Calculated properties

crystal	space group	case	functional	remark	result
CaMgYZn	F-43m	(110) surface plane, slab thickness = 5.2 Å	r2SCAN+SOC	-	surface formation energy 0.7 J m-2
SrZnB2O5	C2	neutral Ar interstitial, 27-atom supercell, referenced to the pure elements	LDA	doubtful: it includes the strain energy of another functional's geometry	formation enthalpy 2.1 eV
TiV6Mo5	Cmmm	(010) surface plane, slab thickness = 12.9 Å	vdW-DF3-opt2	-	calculated E_gap 0.0 eV
VPtSe3Te	-	Se-site I (site 3 of 3) in a sheet, 5.56% I doping	r2SCAN	-	density of states within about 0.4 eV of the Fermi energy 0.225 states/eV per atom; spin polarization ratio near the Fermi energy 37.16 %; net magnetic moment of the simulation cell (spin only) 6.697 Bohr magnetons; maximum atom-resolved spin moment 1.345 Bohr magnetons
IrSn	P-3m1	Sn-site Al, 1 of 18 replaced	r2SCAN	-	substitution energy E_sub -0.3 eV
AgPbI3	Cmc21	-	LDA	-	orientationally averaged effective hole mass (harmonic average) 1.415 m0
SrZnInGa2	C2	-	PBEsol	-	density of states within about 0.4 eV of the Fermi energy 0.304 states/eV per atom
La2CoSi2	C2/m	-	BEEF-vdW	-	calculated E_gap 0.0 eV
ScIrRh6	Fm-3m	Sc-site Zr, 1 of 4 replaced	optB88-vdW	doubtful: it includes the strain energy of another functional's geometry	substitution energy E_sub 0.1 eV
BaAu3Tl3	Pmmn	-	r2SCAN	-	density ρ 12.01 g/cm^3; mean nearest-neighbor separation 2.975 Å; c-axis lattice parameter 9.459 Å; Tl–neighbour distance averaged over the 7 closest atoms 3.094 Å
LaNiGe2	Pnma	-	r2SCAN+rVV10	-	density of states within about 0.4 eV of the Fermi energy 0.390 states/eV per atom
PdNb2S2Se4	C2/m	-	PBEsol	-	density of states within about 0.4 eV of the Fermi energy 0.217 states/eV per atom
Pb6SSe2Te3	P3m1	neutral Se on the Te site (site 1 of 3), 36-atom supercell, referenced to the pure elements	MACE-MPA-0 (machine-learned potential)	-	formation enthalpy -0.3 eV
NbMo5	C2/m	(010) surface plane, slab thickness = 8.9 Å	HSE03	doubtful: it includes the strain energy of another functional's geometry	surface formation energy 3.1 J m-2
InBiSe2	Cm	-	r2SCAN	-	bulk modulus 24 GPa
Ti2Mo3S10	Cm	nanosheet, 1 ML	rVV10	-	valence band maximum below the vacuum level 6.2 eV
Ba4Ga	I4/m	neutral vacant Ba site, cell size N_atoms = 25	BLYP	-	density of states within about 0.4 eV of the Fermi energy 0.992 states/eV per atom
CdZnGeO4	Cm	N substituting for O (site 4 of 8), 12.5% N	PBEsol+SOC	-	net magnetic moment of the simulation cell (spin only) 0.999 Bohr magnetons; maximum atom-resolved spin moment 0.417 Bohr magnetons; maximum absolute site-resolved orbital moment m_orb 0.005 Bohr magnetons
TaSn2PtSe8	Pm	nanosheet, 1 ML	SOGGA	-	electron work function 5.2 eV
V3Mo5N8	P2/m	neutral vacant Mo site (site 1 of 4), cell size N_atoms = 32	HSE03	-	density of states within about 0.4 eV of the Fermi energy 0.314 states/eV per atom
Ga2Al4P3Sb3	Pm	neutral Al on the Sb site (next to 4 Al), 48-atom supercell, referenced to the pure elements	PET-MAD-S 1.6 (machine-learned potential)	-	formation enthalpy 2.2 eV
Ca4YSe5	I4/m	(110) surface plane, slab thickness = 13.0 Å	r2SCAN+rVV10	-	electron work function 2.1 eV
La4PtPd3	Pmm2	-	LAK	-	density of states within about 0.4 eV of the Fermi energy 0.739 states/eV per atom
TiSn3S8	P3m1	S-site Sb (site 7 of 8), 1 of 24 replaced	r2SCAN+rVV10	-	substitution energy E_sub 2.4 eV